With r²SCAN+U, we obtain for MnSiF₆ (space group #14) a field gradient Vzz (Mn) of -0.32 ×10²¹ V/m², a field gradient's asymmetry (Mn) of 0.41, a quadrupole coupling size (Mn) of 2.51 MHz, a highest NQR line (Mn) of 0.731 MHz, a field gradient Vzz (Si) of -0.057 ×10²¹ V/m² and a field gradient's asymmetry (Si) of 0.27.